DFT results

DFT-PBEsol run on ordered Sn0.125Si0.375Ge0.5 (Pm), neutral Si-site vacancy (site 1 of 6), supercell of 32 atoms finished: computed gap between filled and empty levels = 0.000 eV
SOGGA11 run on HgS (P42/mnm), In substituting for Hg, 1 in 16 finished: computed widest gap near the Fermi level = 0.388 eV, computed gap between filled and empty levels = 0.000 eV; vs expt.: undoped HgS (red, P3121): band gap 2.07 eV
SG4 run on Sr2CaCu2 (P4/mbm), neutral Ca-site vacancy, supercell of 30 atoms finished: density of states within about 0.4 eV of the Fermi level = 0.651 states/eV per atom
DFT-r2SCAN run on Cu2HgSnTe4 (I-42m), Li atom occupying a Cu lattice site, with 25% lithium finished: lattice constant a = 6.316 Å, lattice constant c = 12.38 Å, mean distance from the doped site to its 4 nearest neighbours = 2.705 Å, change in volume per atom = 1.917 %
DFT-PBEsol run on Fe3Ir3Co8 (Cmmm) finished: formation energy = 0.0 eV/atom
DFT-HSE06 run on Sc4PtNi2Au (R-3m), (11-20) surface, 9.1 Å film finished: work function = 3.4 eV
DFT-r2SCAN run on K3Ag2AuAs2 (C2/m) finished: formation energy = -0.5 eV/atom
DFT-PBEsol run on BaIr2 (P4332) finished: density of states within about 0.4 eV of the Fermi level = 0.608 states/eV per atom
DFT-HSE06 run on Sc4ZrO (P-1) finished: density of states within about 0.4 eV of the Fermi level = 0.764 states/eV per atom
DFT (LDA) run on CdZn4S2Se3 (Imm2), F atom occupying a S lattice site (next to 4 Zn), 1/6 substitution (remark: doubtful: the moment doesn't fit the electron count, so bands are partly filled on this k-mesh) finished: computed widest gap near the Fermi level = 0.500 eV, computed gap between filled and empty levels = 0.000 eV
OFR2 run on Ru2CoNi (P-6m2) (remark: doubtful: it includes the strain energy of another functional's geometry) finished: formation energy = 0.2 eV/atom
DFT-r2SCAN run on VNbMo2O10 (P4mm) finished: density of states within about 0.4 eV of the Fermi level = 0.256 states/eV per atom, spin polarisation near the Fermi level = -10.57 %, largest spin moment on one atom = 0.652 μB
DFT-r2SCAN run on K2HF (R-3m) finished: lattice constant a = 3.862 Å, lattice constant c = 18.93 Å
DFT-PBEsol run on Pt2Ni5 (I4/mmm) (remark: without LO-TO splitting) finished: highest zone-center phonon frequency = 273 cm-1
DFT-HSE06 run on Pb3Sn2S3Se2 (I4mm), (110) surface, 5.9 Å film finished: electron affinity = 2.7 eV
DFT-HSE06 run on WAl12 (Im-3), Pb atom occupying an Al lattice site, 1/24 substitution finished: density of states within about 0.4 eV of the Fermi level = 0.253 states/eV per atom